| compound | case | functional | remark | out-of-plane electric field in the film (negative when opposite to the polarization) [MV/cm] |
|---|---|---|---|---|
| capacitor at V = 0 (film: wurtzite Ga0.67Sc0.33N (0001), both electrodes: RuAl (001) with Ru termination) | 8 cation monolayers (ML), ordered zigzag-chain arrangement of the rarer cation, CsCl-type RuAl lattice-matched to the film by strain, one domain | LDA on r2SCAN+rVV10 geometries | not checked against measurements; an interface reacted | -2.9 |
| shorted metal-ferroelectric-metal structure of Pca2_1 Hf0.5Zr0.5O2(111) with Ru(0001) as top and bottom electrodes | 6 cation planes thick, ordered alloy, hcp Ru strained to the oxide's in-plane lattice, abrupt single-domain model, P relative to fluorite (cubic), top Ru electrode with its interface plane replaced by Al, P toward the top interface | LDA on r2SCAN+rVV10 geometries | not checked against measurements | -2.3 |
| (001)-oriented polar orthorhombic Hf0.5Zr0.5O2 (space group Pca2_1) between short-circuited nitrogen-terminated TiN(111) electrodes | thickness 8 cation planes, ordered alloy, NaCl-type TiN strained to the film, abrupt single-domain model, cubic fluorite as the polarization reference, top interface with 1/2 additional O per outermost cation, polarization down (away from the top) | LDA on r2SCAN+rVV10 geometries | not checked against measurements; an electrode reconstructed | 6.7 |
| a shorted capacitor of polar (Pca21) Hf0.5Zr0.5O2 (001) between O-ended RuO2(100) electrodes | 8 cation planes thick, ordered alloy, rutile RuO2 strained to fit the film, abrupt single-domain model, polarization counted from cubic fluorite, with 1/2 N added for each outermost cation at its top interface, polarized toward the top interface | RPBE on r2SCAN+rVV10 geometries | not checked against measurements; sensitive to spin | -1.7 |